[LDA] ordered LiBr₀.₅Cl₀.₅ (#123) (remark: doubtful): conduction-band effective mass = 0.39 mₑ
[SevenNet-0 (machine-learned potential)] VW2Si6 (Fmmm), (001) surface, 6.8 Å film: surface formation energy = 1.47 J m⁻²